Calculated properties

Calculations on the (010) surface of Sb2SeTe2 (space group C2/m) (8.4 Å film) with PBE (remark: doubtful: it includes the strain energy of another functional's geometry) yield a surface energy σ of 0.36 J/m2. With LDA, we obtain for hydrogen on the carbon site (site 1 of 3) in SiC7 (space group P-42m, no. 111) (1-in-28 doping, with +0.8% equibiaxial strain parallel to (001)) (remark: doubtful: it includes the strain energy of another functional's geometry) a substitution energy E_sub of 0.55 eV. With PBEsol+D3(BJ), we obtain for a (111)-oriented surface of antifluorite Be2B (10.6-Å-thick slab) a density of electronic states g(E) within roughly 0.2 eV on either side of the Fermi level of 0.318 states/eV per atom. Calculations on CuSb4AlTe8 (space group C2/m, no. 12) with LDA (remark: doubtful: it includes the strain energy of another functional's geometry) yield an E_form of -0.11 eV/atom.